Simulation summary

Task: estimate the r2SCAN+rVV10 result for MgCd4Be3Te8 [No. 81].
Answer: cell volume per atom 29.3 A^3/atom

Q: What does DFT (r2SCAN) give for the (010) face of LiTb4Ni [No. 36]?
A: The E_vac − EF is 3.16 eV.

Q: What does hybrid DFT (HSE06) give for AgCuHgSnS4 [No. 82]?
A: The calculated Eg^dir is 0.75 eV and the calculated band-gap energy (incl. SOC) is 0.72 eV.

Q: What does DFT (r2SCAN) give for Ta3VSb12O32 [No. 1]?
A: The volumetric mass density is 6.75 g cm⁻³, the formation energy ΔEcp relative to the most competing phases is 14 meV atom⁻¹ and the atomisation energy per atom is 4.99 eV/atom.

Task: estimate the DFT (r2SCAN) result for Er5Pd2Au [P4/ncc] (remark: 4f moments left out).
Answer: largest atomic magnetic moment 0.05 μB, spontaneous magnetization 0.05 T, modulus of the electron spin polarization P(EF) 3 % and energy by which FM order is favored over the best competing order 5 meV per magnetic atom

Task: estimate the HSE06+D3 result for LiCd2InS4 [No. 10].
Answer: calculated Eg^dir 2.37 eV, calculated band-gap energy (incl. SOC) 2.36 eV, volumetric mass density 4.41 g cm⁻³ and formation energy ΔEcp relative to the most competing phases 79 meV atom⁻¹

Q: What does DFT (r2SCAN) give for NdBO3 [Pnma] (remark: without LO-TO splitting)?
A: The maximum zone-center phonon frequency (no LO-TO splitting) is 1405 cm⁻¹.

Q: What does DFT (r2SCAN) give for niobium(V) oxide [No. 59]?
A: The B0 is 160 GPa.